At the r2SCAN+D3(BJ) level, Sn substituting for Nb in NbS (P3m1) (1 in 18) shows an electronic density of states near the Fermi level (within about 0.4 eV) of 0.588 states/eV per atom.
At the HSE06 level, the Zr2Sn(001) surface (Pnma) (13.7-Å-thick slab) shows a computed energy band gap of 0.00 eV.
At the PBEsol level, a Na(Hf) center in Hf2Ti2Al3 (Cmmm) (1 of 8 replaced) shows an electronic density of states near the Fermi level (within about 0.4 eV) of 0.693 states/eV per atom.
At the HISS level, a two-dimensional crystal of SnAu2F8 (P-1) (2 layers thick) shows a computed energy band gap of 3.94 eV.
According to PBEsol, CrNi7 (P4/mmm) has a unit-cell edge length a of 4.912 Å and a lattice parameter c of 3.449 Å.
At the r²SCAN level, a Ge(Co)^0 center in La5Co2Ge (Fmmm) (cell size N_atoms = 32) shows a mean outward NN displacement Δr around the defect of 0.122 Å and a largest displacement magnitude among host-lattice atoms of 0.694 Å.
At the HSE12 level, the BaVRuO6(11-20) surface (P312) (5.1-Å-thick slab) (remark: not the ground state) shows a magnetic moment of 0.11 Bohr magnetons per atom.
At the PBEsol level, a thin (10-10)-oriented layer of Hf6CuTe2 (thickness: approx. 13 Å, indexing: ordered cell) shows a work function φ of 3.77 eV.
At the HSE06 level, V substituting for Ru in RuB2 (Pmmn) (1 in 8) shows an electronic density of states near the Fermi level (within about 0.4 eV) of 0.132 states/eV per atom.
At the SevenNet-l3i5 (machine-learned potential) level, Zn4STe3 (Cm) shows a compression modulus of 49 GPa.
According to HSE06, a H(i)^0 center in Fr2ZnTe2 (C2/c) (30-atom supercell, referenced to the pure elements) has a formation enthalpy of 2.13 eV.
At the HSE06 level, La6SbBi5 (C2/m) shows an electronic density of states near the Fermi level (within about 0.4 eV) of 0.109 states/eV per atom.
At the r2SCAN-L level, a Pt(Au) center (site 1 of 3) in Sr2Au4InSi3 (P-4m2) (doped with 12.5% platinum) shows an electronic density of states near the Fermi level (within about 0.4 eV) of 0.411 states/eV per atom.
At the HISS level, MgSnSb (P1) shows a computed HOMO-LUMO gap of 0.066 eV.
At the TASK level, the LaRhPdSbAs(100) surface (P4/nmm) (8.9-Å-thick slab) shows a work function φ of 3.74 eV.
According to PBEsol, an Ag(Cd) center in cadmium germanium nitride (CdGeN2) (I-42d) (doped with 6.25% silver) has a net μ_spin per cell of 1 Bohr magnetons and a maximum local spin moment of 0.258 Bohr magnetons.
At the PET-OMat-S (machine-learned potential) level, Tl3WO3F3 (R3) (remark: doubtful: it relaxed to a cell whose proportions differ from the given one's by over 8%) shows a mean atomic volume of 20.0 A^3/atom.
According to LDA, a V(Sb)^0 center in nickel diantimonide (NiSb2) (Pa-3) (cell size N_atoms = 24) has an electronic density of states near the Fermi level (within about 0.4 eV) of 0.474 states/eV per atom.
At the r²SCAN level, a Sn(Ge) center (5-fold site) in URh2Ge2 (Cmme) (1 of 12 replaced) (remark: not the ground state; doubtful: it includes the strain energy of another functional's geometry) shows a substitution energy of 0.17 eV.
At the r²SCAN level, Ru substituting for Ta in Ta2Si (I4/mcm) (1 in 16) shows a substitution energy of 0.45 eV.
At the DD-r2SCANH level, Hg substituting for Na (6-fold site) in Na2ZnGe2S6 (Cc) (1 in 8) (remark: doubtful) shows a computed maximum gap around the Fermi energy of 1.630 eV. Experiment gives undoped Na2ZnGe2S6 (Cc) a band gap of 3.25 eV.
At the SOGGA level, a Cl(O) center (next to 3 Lu) in La2LuScO6 (P-6m2) (1 of 24 replaced) shows a net μ_spin per cell of 1 Bohr magnetons and a maximum local spin moment of 0.147 Bohr magnetons.
At the LDA level, a Bi(Sb) center (4-fold site) in Sr2PdCu4Sb3 (C222) (1 of 9 replaced) shows an electronic density of states near the Fermi level (within about 0.4 eV) of 0.291 states/eV per atom.
According to r²SCAN, the (110) surface of YRhSb (F-43m) (9.1 Å film) has a surface energy σ of 1.10 J/m^2.
At the r²SCAN level, the Cs2AuH5(100) surface (I4mm) (12.4-Å-thick slab) shows a conduction band minimum below the vacuum level of 1.48 eV.
At the LDA level, the (110) surface of BaPdIn (P213) (10.1 Å film) (remark: doubtful: it includes the strain energy of another functional's geometry) shows a surface energy σ of 0.67 J/m^2.
At the PBEsol level, a V(In)^0 center (site 7 of 7) in In7P2Sb5 (Cm) (cell size N_atoms = 42) (remark: doubtful: the moment doesn't fit the electron count, so bands are partly filled on this k-mesh) shows a net μ_spin per cell of 0.701 Bohr magnetons and a maximum local spin moment of 0.161 Bohr magnetons.
According to r²SCAN, a P(O) center (site 7 of 8) in AgNb3O8 (Cm) (1 of 24 replaced) has a net μ_spin per cell of 1 Bohr magnetons and a maximum local spin moment of 0.270 Bohr magnetons.
At the r2SCAN-L level, a Sb(Al) center (site 1 of 3) in WAl5 (P6322) (1 of 30 replaced) (remark: doubtful: it includes the strain energy of another functional's geometry) shows a substitution energy of 2.21 eV.
At the AM05 level, IrGe4 (P3121) shows an electronic density of states near the Fermi level (within about 0.4 eV) of 0.241 states/eV per atom.
At the GFN1-xTB (tight binding) level, a B(Si) center (site 2 of 4) in CSi7 (P-4m2) (1 of 28 replaced) shows an electronic density of states near the Fermi level (within about 0.4 eV) of 0.189 states/eV per atom.
According to PBEsol, the GeSi3(100) surface (Pmmn) (film thickness: 7.8 Å, termination: H) has an ionisation energy of 4.65 eV.